Simulation summary

According to r²SCAN, LaNiH3 (space group Pm-3m) has a ΔHf of -0.48 eV/atom.
According to r²SCAN, cubic ZnZr7P8 (space group Fm-3m, #225) has a ΔHf of -1.29 eV/atom.
At the r2SCAN+rVV10 level, orthorhombic PdKRbTe2 (space group Imm2, #44) shows a ΔHf of -0.93 eV/atom.
According to r²SCAN, monoclinic Li6NdB3O9 (space group P21/c, #14) has a ΔHf of -2.64 eV/atom.
At the r²SCAN level, tetragonal TiScN2 (space group P4/nmm, #129) shows a ΔHf of -2.04 eV/atom.
According to r²SCAN, LaYb3Pd4 (space group Im-3m) has a ΔHf of -0.81 eV/atom.
According to r2SCAN+rVV10, monoclinic SnNa4O3 (space group Cc, #9) has a ΔHf of -1.56 eV/atom.
According to r²SCAN, tetragonal Sn5Li2 (space group P4/mbm, #127) has a ΔHf of -0.15 eV/atom.
According to GGA-PBE, hexagonal Mg3Sr2Li (space group P63/mmc, #194) has a ΔHf of -0.08 eV/atom.
At the r2SCAN+rVV10 level, orthorhombic Li4TiO4 (lithium orthotitanate) (space group Cmcm, #63) shows a ΔHf of -2.61 eV/atom.
At the r²SCAN level, orthorhombic PdY3 (space group Pnma, #62) shows a ΔHf of -0.48 eV/atom.
According to r²SCAN, tetragonal IrCaSi3 (space group I4mm, #107) has a ΔHf of -0.67 eV/atom.
At the r2SCAN+U level, manganosite (manganese(II) oxide) shows a ΔHf of -1.97 eV/atom. Measurements on it find a formation enthalpy of -385 kJ/mol (cubic, 298 K).
According to r²SCAN, tetragonal InKI2 (space group P4/mmm, #123) has a ΔHf of -1.06 eV/atom.
At the r²SCAN level, rhombohedral Pb2BaO3 (space group R-3m, #166) shows a ΔHf of -1.63 eV/atom.
According to GGA-PBE, trigonal Zr2Mg2Se3S2 (space group P-3m1, #164) has a ΔHf of -1.28 eV/atom.
According to r²SCAN, Rb3Pb3BiO6 (space group R3) has a ΔHf of -1.32 eV/atom.
At the vdW-DF-cx level, orthorhombic HgBaTeSe (space group Cmc21, #36) shows a ΔHf of -1.10 eV/atom.
At the GGA-PBEsol level, tetragonal PtPd4MgSe (space group P4/mmm, #123) shows a ΔHf of -0.44 eV/atom.
At the HSE level, trigonal Li2SnF6 (lithium hexafluorostannate) (space group P-31m, #162) shows a ΔHf of -2.86 eV/atom.
At the optB86b-vdW level, hexagonal AuBaSb (space group P63/mmc, #194) shows a ΔHf of -0.96 eV/atom.
According to HSE, monoclinic AgNa5Sb2S6 (space group Pm, #6) has a ΔHf of -0.81 eV/atom.
At the r2SCAN+rVV10 level, tetragonal AgPd5P (space group P4/mmm, #123) shows a ΔHf of -0.32 eV/atom.
At the r²SCAN level, cubic BaRa (space group Pm-3m, #221) shows a ΔHf of 0.01 eV/atom.